{"formula": "Zr at the Σ7 (0001) twist grain boundary in hcp Ru", "case": "most stable site, solute coverage of 1 atom per 1.33 nm²", "xc": "r²SCAN", "shortest Zr-Ru distance from the solute [Å]": 2.63, "Bader charge of the Zr solute [e]": 1.58, "Voronoi volume of the Zr solute [Å³]": 15.1}